1. YGaO3 (space group R-3c): MACE-MPA-0 (machine-learned potential) atomic volume 11 A^3/atom
2. RuMo (space group P-6m2): PET-MAD-S 1.6 (machine-learned potential) atomic volume 15 A^3/atom